According to r2SCAN meta-GGA, the (021) surface of MgNiIn4 in Cmcm (no spin) has a surface energy σ of 0.7 J/m2.

At the r²SCAN+rVV10 level, the (51$\bar{2}$) AsTeSe surface in C2/m shows a surface energy σ of 0.3 J/m2.

At the r2SCAN meta-GGA level, the (210) Co$_2$FeMn surface in Fm$\bar{3}$m shows a surface energy σ of 2.7 J/m2.

According to r2SCAN meta-GGA, the (10$\bar{1}$4) Al$_{12}$ZnSr$_7$O$_{24}$Se$_2$ surface in R3m has a surface energy σ of 1.3 J/m2.

At the DFT (PBEsol) level, the (100) AuNi$_4$Hf surface in F$\bar{4}$3m (non-spin-polarized) shows a surface energy σ of 2.5 J/m2.

According to r2SCAN meta-GGA, the (131) EuPr$_5$ surface in Cmmm has a surface energy σ of 0.7 J/m2.

According to r²SCAN+rVV10, the (001) La$_2$CaTe$_4$ surface in I$\bar{4}$2d has a surface energy σ of 0.7 J/m2.

According to r²SCAN+rVV10, the (001) ordered Mg$_{0.5}$Hg$_{0.25}$Cd$_{0.25}$Se surface in I$\bar{4}$2m has a surface energy σ of 0.5 J/m2.

According to r²SCAN+rVV10, the (210) NbRb$_3$Te$_2$Se$_2$ surface in Pnma has a surface energy σ of 0.3 J/m2.

At the DFT (PBEsol) level, the (100) surface of V8C7 in P4332 shows a surface energy σ of 2.0 J/m2.

At the r2SCAN meta-GGA level, the (011) CdAg$_2$SiSeS$_3$ surface in P1 (remark: may be polar) shows a surface energy σ of 0.4 J/m2.

According to r2SCAN meta-GGA, the (001) surface of ScPtCu2 in P4/mmm has a surface energy σ of 1.2 J/m2.

According to r2SCAN meta-GGA, the (01-12) surface of Dy2Fe14Al3 in R-3m has a surface energy σ of 1.9 J/m2.

At the r2SCAN meta-GGA level, the (112) InCo$_4$Ge$_6$ surface in I$\bar{4}$2m (non-spin-polarized) shows a surface energy σ of 1.1 J/m2.

According to r²SCAN+rVV10, the (101) HgGeSb$_2$ surface in I$\bar{4}$2d has a surface energy σ of 0.5 J/m2.

At the r²SCAN+rVV10 level, the (101) C$_6$H$_{18}$B$_{10}$O$_2$ surface in P$\bar{1}$ shows a surface energy σ of 0.1 J/m2.

According to r2SCAN meta-GGA, the (111) surface of BiV47N24 in Cm has a surface energy σ of 2.5 J/m2.

At the r2SCAN meta-GGA level, the (211) surface of half-Heusler LiMgSb in F-43m shows a surface energy σ of 0.7 J/m2.

According to r2SCAN meta-GGA, the (010) Ga$_{16}$Ag$_{15}$RbSe$_{24}$S$_8$ surface in P1 has a surface energy σ of 0.5 J/m2.

According to r2SCAN meta-GGA, the (10-11) surface of KMg2Cd2As3 in R-3m has a surface energy σ of 0.5 J/m2.

At the r²SCAN+rVV10 level, the (017) AlMg$_4$ surface in Immm shows a surface energy σ of 0.8 J/m2.

According to r2SCAN meta-GGA, the (001) CaSrSi surface in Pnma has a surface energy σ of 0.7 J/m2.

At the r2SCAN meta-GGA level, the (111) germanium(IV) selenide surface in Fdd2 shows a surface energy σ of 0.1 J/m2.

At the r2SCAN meta-GGA level, the (113) Au$_2$Ni$_4$Si$_7$ surface in C2/m (non-spin-polarized) shows a surface energy σ of 1.5 J/m2.